- In_As near the HfO2/In-terminated InAs(001) interface, 5.0 Å into the InAs from interface 2, the lower cation-terminated (001) face of InAs against HfO2, at a site bonded to 4 In: HSE (remark: one site in one model; one charge is only metastable; this method missed its lab check) defect transition level above the valence band of InAs for charge -1 → -2, without lattice relaxation after the transition 1.05 eV, ionic relaxation energy in charge state -2 after a vertical transition from charge state -1 0.27 eV, defect transition level above the valence band of InAs for charge -2 → -1, without lattice relaxation after the transition 0.55 eV, ionic relaxation energy in charge state -1 after a vertical transition from charge state -2 0.24 eV, ΔQ = (Σ m_i ΔR_i²)^½ between charge states -1 and -2 3.8 amu^½ Å